Calculated properties

We ran HSE06 on HgBe3Te4 (Amm2) and found that its D_calc is 6.025 g cm⁻³, its average nearest-neighbor distance is 2.491 Å, its a-axis lattice constant is 4.132 Å, its b-axis length is 8.329 Å, its c lattice constant is 11.82 Å and its mean Be-site bond distance (CN = 4) is 2.492 Å.
We ran r²SCAN on YAuAl₂ (Cmcm, no. 63) and found that its D_calc is 7.304 g cm⁻³, its average nearest-neighbor distance is 2.723 Å, its a-axis lattice constant is 4.409 Å, its b-axis length is 10.30 Å, its c lattice constant is 6.804 Å and its mean Au-site bond distance (CN = 9) is 2.812 Å.